DFT results

formula  space group  functional  result
Mn2Ti  No. 194  DFT-PBEsol  logarithmic mean energy of the phonons that couple 22.3 meV; London penetration depth without defects 81 nm; coherence length without defects 11 nm; spread of the superconducting gap over the Fermi surface 28 %; product of λ and the phonons' mean square energy 538 meV²
B3Ru7  No. 186  DFT-PBEsol  logarithmic mean energy of the phonons that couple 19.3 meV; London penetration depth without defects 102 nm; coherence length without defects 8 nm; spread of the superconducting gap over the Fermi surface 11 %; product of λ and the phonons' mean square energy 649 meV²
Pd5B  P21/c  DFT-PBEsol  logarithmic mean energy of the phonons that couple 16.2 meV; product of λ and the phonons' mean square energy 61 meV²
MnRu2  No. 63  DFT-PBEsol  logarithmic mean energy of the phonons that couple 25.0 meV; London penetration depth without defects 37 nm; coherence length without defects 187 nm; spread of the superconducting gap over the Fermi surface 33 %; product of λ and the phonons' mean square energy 355 meV²